Calculated properties

RPBE on r2SCAN+rVV10 geometries gives single Sn atom on freestanding monolayer 1H-WSe2 with one W and three adjacent Se atoms removed from the upper face (remark: the same calculation in r2SCAN+rVV10 missed its lab check) an energy of the most strongly bound site measured from the adatom state on the pristine sheet of -1.96 eV.
rev-vdW-DF2 gives the reaction Al(CH3CH(CH2)CH3)I* → Al(CH3CH(CH2)CH3)* + I* on Al/Cu-terminated θ-CuAl2(101) (remark: this method puts whole depositions too far uphill) a ΔE of reaction with adsorbates at infinite separation of -0.10 eV.